Computed values

Crystal & Symmetry & Case & Theory & Remark & Result & observed \\
\hline
ordered AlP0.75As0.25 & R3m, No. 160 & at 8 GPa & DD-RSH-CAM & - & theoretical minimum vertical band gap 3.050 eV & - \\
BaCrNiAs2 & I-4m2 & at 16 GPa & PBEsol & - & DOS near EF (about ±0.2 eV) 0.571 states/eV per atom; electron spin polarization in an energy window around EF 10.78 %; largest on-site spin moment 1.621 Bohr magnetons & - \\
AgCuAl2Te4 & I-42m, No. 121 & - & HISS & without LO-TO splitting & highest Γ-point phonon frequency 355 cm⁻¹ & - \\
ordered Zr0.5Ti0.5Te2 & C2/m, No. 12 & +1.2% uniaxial strain along [100] & HSE06+D3(BJ) & - & theoretical energy gap 0.0 eV & - \\
ordered CdS0.25Se0.75 & Pmn2_1, No. 31 & at 6 GPa & HSE06 & - & softest optical mode frequency at q = 0 (negative if unstable) 24.07 cm⁻¹ & - \\
Hg4S3Te & P-4m2 & - & PBEsol & - & cell volume per atom 27 Å3/atom & - \\
GeSi5 & Imm2, No. 44 & - & LDA & - & theoretical energy gap 0.5 eV & - \\
CsLaIn2I6 & R3, No. 146 & +0.8% biaxial strain in the (0001) plane & LDA & - & strain-induced change in total energy 0.256 meV/atom; mean in-plane normal stress in the tension-positive convention 0.113 GPa & - \\
PbSnTe2 & R3m & -1.2% uniaxial strain along [1-100] & optB88-vdW & - & cell volume per atom 35 Å3/atom & - \\
CuGeAsTe & R3m, No. 160 & - & HSE06 & - & enthalpy of formation -0.1 eV atom⁻¹ & - \\
MgZr3 & I4/mmm, No. 139 & - & LDA & doubtful & Fermi-surface average of vF 2.551 10⁵ m/s & - \\
3R-MoS2 & R3m, No. 160 & -1.6% biaxial strain in the (0001) plane & rev-vdW-DF2 & - & strain-induced change in total energy 8.013 meV/atom; mean in-plane normal stress in the tension-positive convention -4.571 GPa & - \\
MgCd2ZnSe4 & Cm & - & HSE06 & - & average nearest-neighbor distance around Cd (CN = 4) 2.638 Å; average nearest-neighbor distance around Mg (CN = 4) 2.591 Å & - \\
Cd3MgS3Se & P3m1, No. 156 & - & HSE06 & - & theoretical energy gap 2.1 eV & - \\
Ca2Cu2AsSb & P-6m2, No. 187 & +1.2% biaxial strain in the (10-10) plane & HSE06 & doubtful & theoretical minimum vertical band gap 0.447 eV & - \\
Cd5SSe3Te & R3m, No. 160 & - & r²SCAN+rVV10 & - & electron band mass 0.09 m_0 & - \\
2H-MoTe2 & P6_3/mmc, No. 194 & -1.5% uniaxial strain along [0001] & r²SCAN+rVV10 & - & average strain perpendicular to the loading direction 0.120 % & - \\
rhombohedral Bi & R-3m & +3% uniaxial strain along [1-100] & r²SCAN & - & softest optical mode frequency at q = 0 (negative if unstable) 62.36 cm⁻¹ & - \\
In2Ga2Sb3As & P3m1, No. 156 & -1.5% biaxial strain in the (0001) plane & r²SCAN & - & DOS near EF (about ±0.2 eV) 0.059 states/eV per atom; strain-induced change in total energy 4.641 meV/atom; mean in-plane normal stress in the tension-positive convention -1.674 GPa & - \\
HSbS2 & C2/m, No. 12 & +2.4% biaxial strain in the (010) plane & BEEF-vdW & - & theoretical energy gap 1.4 eV & - \\
Sr2SiO4 & P2_1/m, No. 11 & - & HSE06 & - & electron band mass 0.45 m_0 & - \\
InGaAlAs3 & P3m1, No. 156 & -1.5% uniaxial strain along [0001] & r²SCAN & - & cell volume per atom 24 Å3/atom & - \\
SnPb3Te4 & Pm-3m, No. 221 & - & PBEsol & - & S-wave velocity of the polycrystalline material 1.882 km s⁻¹; ΘD (elastic) 194.2 K & - \\
RbVI6 & C2/m, No. 12 & - & PBEsol & - & net magnetic moment μ 0.1 μB per atom & - \\
Al2PSb & P3m1 & +1% biaxial strain in the (0001) plane & SCAN0 & - & theoretical minimum vertical band gap 1.778 eV; strain-induced change in total energy 2.418 meV/atom; mean in-plane normal stress in the tension-positive convention 1.598 GPa & - \\
TaSe2 & R-3m, No. 166 & - & HSE06+D3(BJ) & - & DOS near EF (about ±0.4 eV) 0.382 states/eV per atom & - \\
ThOsH6 & R-3m & +2% biaxial strain in the (10-10) plane & PBEsol & - & strain-induced change in total energy 4.275 meV/atom; mean in-plane normal stress in the tension-positive convention 3.995 GPa & - \\
Mn2Fe3 & C2/m & - & MEAM (force field) & - & Hill shear modulus 73.91 GPa; Young's modulus E in the Hill approximation 190.4 GPa; Hill-averaged Poisson ratio 0.288; longitudinal sound velocity vl (polycrystalline) 5.676 km s⁻¹; S-wave velocity of the polycrystalline material 3.097 km s⁻¹; ΘD (elastic) 449.7 K & - \\
ilmenite-type MgSiO3 & - & - & HSE06@PBE & - & theoretical energy gap 8.0 eV & MgSiO3 (enstatite, Pbca): band gap 8.8 eV (300 K, normal-incidence specular reflectance) \\
Sr2GeSe3 & P-3m1, No. 164 & - & PBEsol & - & cell volume per atom 27 Å3/atom & - \\
ZnSiPSb & Cc, No. 9 & - & r²SCAN & - & ρ 4.488 g/cm3; average nearest-neighbor distance 2.373 Å; lattice constant a 8.096 Å; lattice parameter b 8.101 Å; cell length c 6.800 Å; conventional unit cell angle β 125.2 ° & - \\
SrGaPO & P3m1, No. 156 & - & mBEEF & - & directionally averaged hole effective mass (harmonic mean) 0.285 m_0 & - \\